First-principles data

Within r2SCAN with the RPA's correction, the neutral Ge vacancy in hexagonal Al₂GeC (space group P6₃/mmc, no. 194) is found to have a formation energy of a neutral Ge vacancy including the random phase approximation correction of 1.16 eV.